At the transition-state theory on CCSD(T)//PBE0-D3(BJ) level, the gas-phase reaction SiH3(CH2SiMe3) → SiH2 + SiMe4 (remark: not checked against measurements) shows a log10(k∞/s⁻¹) at 200 °C of -18.9, a log10(k∞/s⁻¹) at 300 °C of -13.3 and a log10(k∞/s⁻¹) at 400 °C of -9.3.
At the transition-state theory on ωB97M-V//PBE0-D3(BJ) level, the gas-phase reaction AsH2Cl → AsH + HCl (remark: not checked against measurements; spin-contaminated; the products need a change of spin) shows a log10(k∞/s⁻¹) at 200 °C of -11.6, a log10(k∞/s⁻¹) at 300 °C of -7.1 and a log10(k∞/s⁻¹) at 400 °C of -3.9.